DFT results

With r2SCAN+rVV10, we obtain for Na2PbCl4 [P4/mmm, #123] a net moment of 0.00 μB/atom.
Calculations on Sr2Pd3O8 [C2/m, #12] with PBE yield a computed band gap of 0.78 eV.
Calculations on Cs2AgNbSe4 [Fddd, #70] with PBE yield a density of 4.33 g/cm³, an energy above competing phases of -40 meV/atom and a cohesive energy of 3.67 eV/atom.
With r2SCAN, we obtain for MgNi3GeSe2 [R-3m, #166] a density of 6.43 g/cm³, an energy above competing phases of 239 meV/atom, a cohesive energy of 3.92 eV/atom and a states at Fermi level of 0.40 per eV per atom.
Calculations on Hf2CuAl3 [R-3m, #166] with r2SCAN yield a volume of 16.4 Å³/atom.
With r2SCAN, we obtain for SrTl [Fd-3m, #227] (spin-restricted) an energy of formation of -0.18 eV/atom.
Calculations on Mn2BeAl [P4/mmm] with r2SCAN yield a largest atomic moment of 2.87 μB, a magnetisation of 1.40 T, a size of the spin polarisation at Fermi level of 49 % and a lead of parallel spins over the best other order of 25 meV per magnetic atom.
With r2SCAN, we obtain for Zr4Ni3Be5 [Pm] (no spin) a bulk modulus of 134 GPa.